formula & space group & lab value & method & energy of formation [eV/atom] \\
\hline
TiZrC & F$\bar{4}$3m, No. 216 & - & r2SCAN meta-GGA & -0.7 \\
PtSi$_{2}$ & Pnnm, No. 58 & - & r2SCAN meta-GGA & -0.4 \\
YRh2Si & P63/mmc & - & r²SCAN+rVV10 & -1.1 \\
Ba7VO2(O2)7 & Cm & - & PBE0 & -1.9 \\
Ga$_{8}$Ag$_{16}$B$_{8}$Se$_{31}$S & P1, No. 1 & - & HSE06 hybrid DFT & -0.4 \\
ZnCu$_{2}$GeTe$_{2}$S$_{2}$ & Pmn2$_{1}$, No. 31 & - & r2SCAN meta-GGA & -0.4 \\
ScBaF$_{5}$ & C2/c, No. 15 & - & r2SCAN meta-GGA & -4.2 \\
Ga$_{17}$CuNb$_{36}$C$_{18}$ & P$\bar{6}$m2, No. 187 & - & r2SCAN meta-GGA & -0.6 \\
Ni$_{12}$Y$_{2}$Sb$_{7}$ & P$\bar{6}$, No. 174 & - & r2SCAN meta-GGA & -0.3 \\
ordered Cs$_{0.5}$Na$_{2.5}$As & Immm, No. 71 & - & r²SCAN+rVV10 & -0.5 \\
CdAg$_{2}$GeS$_{4}$ & Pna2$_{1}$, No. 33 & - & r2SCAN meta-GGA & -0.4 \\
HgAg$_{2}$GeTe$_{4}$ & I$\bar{4}$, No. 82 & - & r²SCAN+rVV10 & -0.1 \\
Gd2AlGe6 & C2/m & - & r2SCAN meta-GGA & -0.4 \\
Bi7GeRu16O48 & P-31m & - & r2SCAN meta-GGA & -1.2 \\
WSi$_{15}$C$_{16}$ & Cm, No. 8 & - & r2SCAN meta-GGA & -0.2 \\
NiHf$_{3}$Si$_{3}$ & C2/m, No. 12 & - & r2SCAN meta-GGA & -0.9 \\
TaSbO$_{4}$ & Pbcn, No. 60 & - & r²SCAN+rVV10 & -2.3 \\
GaInAsP & R3m, No. 160 & - & r2SCAN meta-GGA & -0.4 \\
In$_{3}$Mg$_{13}$ & P$\bar{6}$m2, No. 187 & - & r2SCAN meta-GGA & -0.1 \\
SrGeSe$_{2}$ & P2$_{1}$/c, No. 14 & - & r²SCAN+rVV10 & -1.2 \\
calcium nitride fluoride & R$\bar{3}$m, No. 166 & - & HSE06 hybrid DFT & -2.1 \\
Pd6B & C2/c & - & r2SCAN meta-GGA & -0.2 \\
Al$_{2}$Ti & P6$_{3}$/mmc, No. 194 & - & r2SCAN meta-GGA & -0.4 \\
Ga$_{2}$BaSe$_{2}$S$_{2}$ & Cccm, No. 66 & - & r²SCAN+rVV10 & -1.3 \\
Mo$_{3}$Ge & P4$_{2}$/nbc, No. 133 & Mo3Ge (Pm-3n): formation enthalpy -21 kJ/mol & r2SCAN meta-GGA & 0.0 \\
GaZr$_{2}$N & P6$_{3}$/mmc, No. 194 & - & r²SCANh & -1.3 \\
AuCo$_{2}$Te$_{4}$ & Fd$\bar{3}$m, No. 227 & - & r²SCAN+rVV10 & -0.2 \\
ZnCd$_{8}$Mg$_{15}$Te$_{8}$Se$_{16}$ & P1, No. 1 & - & HSEsol & -1.1 \\
gadolinium scandium oxide & Ibca, No. 73 & - & r2SCAN meta-GGA & -3.7 \\
monoclinic RbTaO3 & C2/m & - & r2SCAN meta-GGA & -2.9 \\
WZ indium monophosphide & - & InP (F-43m): formation enthalpy -22 kcal/mol & r2SCAN meta-GGA & -0.4 \\
HfSi$_{29}$N$_{40}$ & Pm, No. 6 & - & r2SCAN meta-GGA & -1.3 \\